First-principles data

DFT-PBEsol predicts that a single Zn adatom on Rh(111) (remark: the same calculation in r2SCAN+rVV10 missed its lab check on metal adatoms) has an adsorption energy relative to the free atom (negative = bound) of -2.002 eV. RPBE gives a single W adatom on Ta-substituted Cu(100) (Ta in 1/4 of the top layer) (remark: the same calculation in r2SCAN+rVV10 missed its lab check on metal adatoms; a lower site may have been missed; the adatom is metastable, as it's lower once it enters or rearranges the surface; the adatom is partly embedded, or the surface buckles under it; the added element's arrangement is assumed) an adsorption energy relative to the free atom (negative = bound) of -5.751 eV.